Calculated properties

crystal, symmetry, experiment, method, remark, energy of formation [eV per atom]
orthorhombic Co₂Fe₆NiSi₃, Imm2, -, SOGGA11, -, -0.2
tetragonal CuLaScSi₂, I4̄m2, -, r2SCAN, -, -0.7
trigonal Al₂GeRu₂, P3̄m1, -, MACE-MPA-0 (machine-learned potential), -, -0.4
BaSrCu2S2F2, P4mm, -, optB86b-vdW, doubtful: it includes the strain energy of another functional's geometry, -2.2
orthorhombic Al₄As₃Bi₂In, Imm2, -, LAK, doubtful: it includes the strain energy of another functional's geometry, -0.2
Ag2CdSnSe2Te2, Fmm2, -, HSE06, -, -0.4
SrHfNiAs2, I-4m2, -, vdW-DF2, -, -0.8
triclinic GaGeLiS₃Se, P1, -, PBEsol, -, -0.7
monoclinic P₂S₄TiZr₃, Pm, -, rVV10, -, -1.5
rhombohedral Au₂In₃Sb, R3m, -, rev-vdW-DF2, doubtful: it includes the strain energy of another functional's geometry, -0.1
TaWV2C4, P3m1, -, BLYP, doubtful: it includes the strain energy of another functional's geometry, -0.2
tetragonal NaN₃ (sodium azide), P4/mmm, NaN3 (R-3m): formation enthalpy 21.7 kJ/mol (298.15 K), r2SCAN, doubtful, -0.1
rhombohedral PtS₇Sn₃Te, R3m, -, r2SCAN, -, -0.4
tetragonal Br₂CaClSbSr₂, P4/mmm, -, optB88-vdW, -, -2.0
Zn7SeTe6, R3m, -, PET-OMAD-S (machine-learned potential), -, -0.4
trigonal Cu₃Ga₂Ni, P3̄m1, -, RPA@r²SCAN, -, 0.0
triclinic Au₂In₇Sn, P1, -, PET-OMat-S (machine-learned potential), -, -0.1
triclinic AuGaTe₂, P1, -, LDA, -, -0.1
tetragonal BaNNi₂Si₂, I4/mmm, -, r²SCAN+rVV10, -, -0.8
orthorhombic IrMg₃Rh₂, Cmmm, -, PET-OMat-S (machine-learned potential), -, -0.4
cubic FeRuScTi, F4̄3m, -, MACE-MPA-0 (machine-learned potential), -, -0.4
rhombohedral AsK₂Li, R3m, -, PET-OMat-S (machine-learned potential), doubtful: it relaxed to a cell whose proportions differ from the given one's by over 8%, -0.4
LiLa2TaS4O2, P1, -, r2SCAN, -, -2.4
Sr2NaO2Br, R-3m, -, AM05, doubtful: it includes the strain energy of another functional's geometry, -2.1
CuCdInS3, Cm, -, PBEsol, -, -0.5
rhombohedral PSc₂Se, R3̄m, -, SCAN, -, -1.8
monoclinic MgPb₃Sn₂Te₆, C2/m, -, HSE06, doubtful: it includes the strain energy of another functional's geometry, -0.5
orthorhombic Al₂CuGaIr₂Ti₃, Amm2, -, SevenNet-l3i5 (machine-learned potential), -, -0.7
TaMo2Si2C5, P3m1, -, vdW-DF3-opt2, -, 0.1
trigonal LaO₆PZr, P312, -, LDA, -, -3.3
tetragonal AgCuScY, P4mm, -, SCAN+rVV10, doubtful: it includes the strain energy of another functional's geometry, -0.4
TaNbGe3As, Cm, -, PBEsol, -, -0.2